DFT results

crystal	space group	system	theory	net spin on all the Au atoms [electrons]	net spin on all the C atoms [electrons]	net spin on all the Si atoms [electrons]
4H-SiC	P6_3mc	Au on the Si site (Au_Si), 4H host, h site of the Si sublattice, 0 charge state, spin-3/2, near-C3v symmetry	r2SCAN on HSE06 geometries	0.61	2.15	0.24